Computed values

compound & system & method & remark & product complex (PC) electronic energy relative to infinitely separated reactants [kJ/mol] \\
\hline
hafnium silicate model compound SiF$_3$-OHf(OH)$_3$ undergoing Si–O cleavage by H$_3$PO$_4$ in aqueous medium & 3 further explicit waters, etchant at 1 mol/L, associative path & ωB97M-V/SMD//B3LYP-D4 & this method missed its lab check; includes the metal's uptake of water; the metal may hold too few waters; forms with a further bridge, which can be much lower, were left out & -123.9 \\
breaking of the In–O bond in the [In(OH)$_3$-OSi(OH)$_3$]⁻ cluster model of indium silicate by aqueous OH⁻ & 3 further explicit waters, etchant at 1 mol/L, hydrolysis & ωB97M-V/SMD//B3LYP-D4 & this method missed its lab check; continuum solvation is poor at so high a charge; includes the metal's uptake of water; the metal may hold too few waters; forms with a further bridge, which can be much lower, were left out & -73.3 \\